dissociative ionization of gas-phase InCl3(CO) by electron impact to give InCl2(CO)⁺ + Cl + 2e⁻ | r²SCAN-D4//ωB97X-D3(BJ) (remark: not checked against measurements) | thermodynamic threshold (T = 0 K): 11.47 eV
gas-phase dissociative ionization e⁻ + W(vinyl)F5 → W(vinyl)F4 + F⁺ + 2 e⁻ | ωB97M-V//ωB97X-D3(BJ) (remark: not checked against measurements) | thermodynamic threshold (T = 0 K): 21.49 eV
dissociative attachment of a free electron to CH2Br (gas phase, products CH2⁻ and Br) | CCSD(T)//ωB97X-D3(BJ) (remark: not checked against measurements) | thermodynamic threshold (T = 0 K): 2.70 eV
the gas-phase dissociative ionization e⁻ + MoOFCl → MoOF + Cl⁺ + 2 e⁻ | CCSD(T)//ωB97X-D3(BJ) (remark: not checked against measurements; some of this molecule's thresholds have a large triples correction) | thermodynamic threshold (T = 0 K): 17.18 eV
electron-attachment-induced SH loss from gas-phase SbH2(SH) giving SbH2⁻ | B2GP-PLYP-D3(BJ)//ωB97X-D3(BJ) (remark: not checked against measurements) | thermodynamic threshold (T = 0 K): 1.23 eV
gas-phase ion-pair formation e⁻ + MoCpCl(CO)3 → MoCp(CO)3⁺ + Cl⁻ + e⁻ | r²SCAN-D4//ωB97X-D3(BJ) (remark: not checked against measurements) | thermodynamic threshold (T = 0 K): 6.99 eV
the gas-phase ion-pair formation e⁻ + AsH(iPr) → As(iPr)⁺ + H⁻ + e⁻ | ωB97M-V//ωB97X-D3(BJ) (remark: not checked against measurements) | thermodynamic threshold (T = 0 K): 9.99 eV
dissociative ionization of gas-phase SiHFBrI by electron impact to give SiHFI⁺ + Br + 2e⁻ | CCSD(T)//ωB97X-D3(BJ) (remark: not checked against measurements) | thermodynamic threshold (T = 0 K): 11.66 eV
the gas-phase dissociative electron attachment e⁻ + MoMeCl2 → MoMeCl⁻ + Cl | PBE0-D3(BJ)//ωB97X-D3(BJ) (remark: not checked against measurements) | thermodynamic threshold (T = 0 K): 2.57 eV
the gas-phase ion-pair formation e⁻ + InH2I → InH2⁺ + I⁻ + e⁻ | PBE0-D3(BJ)//ωB97X-D3(BJ) (remark: not checked against measurements) | thermodynamic threshold (T = 0 K): 6.80 eV
gas-phase ion-pair formation e⁻ + Ge2H4 → GeH2⁺ (as loosely held pieces) + GeH2⁻ + e⁻, parent molecule: digermene | B2GP-PLYP-D3(BJ)//ωB97X-D3(BJ) (remark: not checked against measurements) | thermodynamic threshold (T = 0 K): 9.65 eV
electron-induced fragmentation of gas-phase MnCl into Cl⁺, a neutral manganese atom and 2 outgoing electrons | CCSD(T)//ωB97X-D3(BJ) (remark: not checked against measurements) | thermodynamic threshold (T = 0 K): 16.37 eV